Computed values

Within HISS, H_i near the o-HfO2(100)/a-SiO2 interface (4.0 Å on the HfO2 (orthorhombic) side of interface 2, bonded to 1 oxygen at charge +1 but to 3 hafnium at charge -1) (remark: one site in one model; shallow levels aren't counted) is found to have a most stable charge state for E_F at the valence band maximum of orthorhombic HfO2 of 1 e and a most stable charge state for E_F at the conduction band minimum of orthorhombic HfO2 of -1 e.